compound & symmetry & functional & shear modulus (Hill average) [GPa] & Young's modulus (Hill average) [GPa] & highest zone-centre vibration of the computed cell [cm⁻¹] & energy of mixing from In2GaAlSb4 and In2GaAlAs4 in the Pmm2 structure [meV/atom] & Poisson's ratio (Hill average) & Vickers hardness (empirical estimate) [GPa] \\
\hline
In$_2$GaAlSbAs$_3$ & Pmm2, #25 & PET-OMat-S (machine-learned potential) & 28.35 & 71.75 & 315.9 & 5.814 & 0.265 & 4.282 \\